Compound  Space group  Case  Method  Remark  Result
amorphous oxide of Ga and Zn in the atomic ratio 1:1  -  O atom (bonded to 2 Ga and 1 Zn; 3.36 Å from the defect) at interstitial H (charge -1; as a hydroxyl; nearest metals Ga at 2.4 Å, Ga at 2.6 Å, Zn at 2.7 Å, Ga at 2.8 Å and Ga at 2.8 Å)  r²SCAN  not checked against measurements; a learned potential made the glass; metals trap two of the electrons; without the cell's charged background, about 0.2 eV higher per unit of positive charge; with the core hole its sign may differ  initial-state ΔBE(O 1s) vs. the O mean in the defect-free film -0.62 eV; initial-state O 1s core-level binding energy shift relative to the same atom in the defect-free structure 0.22 eV
diamond cubic Si  Fd-3m  Au on Si's site next to Ge on Si's site, charge 0, spin 3/2, about C3v symmetry, nucleus: Si with 4 Si at 2.34 to 2.36 Å, 3.87 Å from the atom with the most spin, mean of 6 alike  HSE06  the ground state is unsure; the isotropic part lacks core polarization  weakest principal silicon-29 hyperfine coupling -2.35 MHz; ²⁹Si principal hyperfine coupling constant (intermediate in magnitude) -2.45 MHz; silicon-29 hyperfine interaction along the principal axis of strongest coupling -6.38 MHz